Compound & Space group & Theory & Result & experiment \\
\hline
Ba8P5H & I-4 & the RPA on formation and cohesion (on r2SCAN's orbitals) & atomisation energy per atom within the random phase approximation (RPA) 3.53 eV per atom; formation energy E$_{f}$ at the RPA level -1.15 eV per atom & - \\
NiP3 & Im-3 & the RPA on formation and cohesion (on r2SCAN's orbitals) & atomisation energy per atom within the random phase approximation (RPA) 3.84 eV per atom; formation energy E$_{f}$ at the RPA level -0.27 eV per atom & formation enthalpy -157.8 kJ/mol, or -0.4089 eV/atom (298 K, relative to white phosphorus) \\
FeRhS$_{4}$ & P2$_{1}$/c & the RPA on formation and cohesion (on r2SCAN's orbitals) & atomisation energy per atom within the random phase approximation (RPA) 3.95 eV per atom; formation energy E$_{f}$ at the RPA level -0.48 eV per atom & - \\
Ba2S3 & C2/m & the RPA on formation and cohesion (on r2SCAN's orbitals) & atomisation energy per atom within the random phase approximation (RPA) 4.21 eV per atom; formation energy E$_{f}$ at the RPA level -1.85 eV per atom & - \\
Li$_{2}$CaSiSe$_{4}$ & I-42m & the RPA on formation and cohesion (on r2SCAN's orbitals) & atomisation energy per atom within the random phase approximation (RPA) 3.63 eV per atom; formation energy E$_{f}$ at the RPA level -1.33 eV per atom & - \\
hexagonal FeGe & P6/mmm & the RPA on formation and cohesion (on r2SCAN's orbitals) & atomisation energy per atom within the random phase approximation (RPA) 4.08 eV per atom; formation energy E$_{f}$ at the RPA level -0.04 eV per atom & - \\
SrCa3O4 & Pm-3m & the RPA on formation and cohesion (on r2SCAN's orbitals) & atomisation energy per atom within the random phase approximation (RPA) 5.15 eV per atom; formation energy E$_{f}$ at the RPA level -3.15 eV per atom & - \\
LiH & Fm-3m & the RPA on formation and cohesion (on r2SCAN's orbitals) & atomisation energy per atom within the random phase approximation (RPA) 2.36 eV per atom; formation energy E$_{f}$ at the RPA level -0.48 eV per atom & cohesive energy 112.5 kcal/mol (298 K), formation enthalpy -21.7 kcal/mol (298 K, second-law value, Knudsen effusion mass spectrometry) \\
L10 MnPd & - & the RPA on formation and cohesion (on r2SCAN's orbitals) & atomisation energy per atom within the random phase approximation (RPA) 3.59 eV per atom & - \\
MoP$_{4}$ & C2/c & the RPA on formation and cohesion (on r2SCAN's orbitals) & atomisation energy per atom within the random phase approximation (RPA) 4.31 eV per atom; formation energy E$_{f}$ at the RPA level -0.37 eV per atom & - \\
Ca3SiBr2 & Immm & the RPA on formation and cohesion (on r2SCAN's orbitals) & atomisation energy per atom within the random phase approximation (RPA) 3.26 eV per atom; formation energy E$_{f}$ at the RPA level -1.35 eV per atom & - \\
inverse Heusler Mn$_{2}$CoSi & F-43m & the RPA on formation and cohesion (on r2SCAN's orbitals) & atomisation energy per atom within the random phase approximation (RPA) 3.67 eV per atom & - \\
Hf3C2O & C2/m & the RPA on formation and cohesion (on r2SCAN's orbitals) & atomisation energy per atom within the random phase approximation (RPA) 7.59 eV per atom; formation energy E$_{f}$ at the RPA level -1.64 eV per atom & - \\
Li$_{2}$SrSiSe$_{4}$ & I-42m & the RPA on formation and cohesion (on r2SCAN's orbitals) & atomisation energy per atom within the random phase approximation (RPA) 3.69 eV per atom; formation energy E$_{f}$ at the RPA level -1.40 eV per atom & - \\
CaNiAs2 & Cmcm & the RPA on formation and cohesion (on r2SCAN's orbitals) & atomisation energy per atom within the random phase approximation (RPA) 3.54 eV per atom & - \\
NaSCN & Pnma & the RPA on formation and cohesion (on r2SCAN's orbitals) & atomisation energy per atom within the random phase approximation (RPA) 4.36 eV per atom; formation energy E$_{f}$ at the RPA level -0.45 eV per atom & formation enthalpy -41.73 kcal/mol (thiocyanate, 298 K) \\